Simulation summary

* TaTiC₂ (P4mm): DFT (PBEsol) density of states N(E) averaged over approximately E_F ± 0.4 eV 0.284 states/eV per atom